DFT results

double perovskite Ba<sub>2</sub>CaWO<sub>6</sub> in No. 225 was studied in r2SCAN+U, where its shear modulus equals 71 GPa and its Young's modulus equals 179 GPa.